Calculated properties

holmium oxysulfide (Ho2O2S) (No. 164) was studied in PET-OMat-S (machine-learned potential), where its volume equals 16.3 Å³/atom.
Within MACE-MPA-0 (machine-learned potential), NbZrO4 (No. 115) (-0.5% biaxial strain parallel to (110)) is found to have a volume of 11.2 Å³/atom.
In2AlN3 (No. 36) (+1% biaxial strain parallel to (001)) was studied in GGA-PBE, where its volume equals 14.2 Å³/atom.
Within MACE-MPA-0+D3(BJ) (machine-learned potential), InGa3Se3S (P3m1) (at 6 GPa) is found to have a volume of 21.7 Å³/atom.